Simulation summary

Calculations on AlBaH2 (R-3m) with r2SCAN meta-GGA yield an E_f of -0.49 eV atom⁻¹.